Calculated properties

h-BN (P63/mmc, #194), nitrogen-oxygen pair (N_B–O_N), at the measured lattice, charge 0, spin 1/2, about Cs symmetry, nucleus: B with 1 O at 1.37 Å and 2 N at 1.43 to 1.45 Å, 2.9 Å from the atom with the most spin, mean of 2 alike by HSE06 (remark: in a test radical the isotropic part was over 25% off the all-electron value) => isotropic ¹¹B hyperfine coupling a -0.12 MHz, axial ¹¹B hyperfine coupling b (A∥ = a + 2b) 0.68 MHz